Calculated properties

The (100) face of Ag2Sn in I4/mmm, #139 (7.3 Å film) was studied in HISS+SOC, where its calculated band gap Eg equals 0.00 eV.